First-principles data

crystal; symmetry; case; functional; result
molybdenum rhenium sulfide MoReS4; -; ultrathin sheet, +0.8% biaxial strain in its plane; SevenNet-0 (machine-learned potential); "strain energy Es 1.640 meV/atom; avg. in-plane σ2D (tension > 0) 1.096 N/m"
β-copper(I) chloride; -; +3% biaxial strain in the (0001) plane; PBEsol; "strain energy Es 7.152 meV/atom; average of the two in-plane principal stresses (tension taken as positive) 2.250 GPa"
hexagonal AgCu2Sn intermetallic; P-6m2; +1.6% biaxial strain in the (0001) plane, other dimensions held; PET-OMAD-S (machine-learned potential); "strain energy Es 5.157 meV/atom; average of the two in-plane principal stresses (tension taken as positive) 2.876 GPa"
orthorhombic cadmium cobalt fluoride CdCoF4; Cmmm; +3% shear strain between [001] and [100]; SevenNet-0 (machine-learned potential); "strain energy Es 1.145 meV/atom; shear stress 0.846 GPa"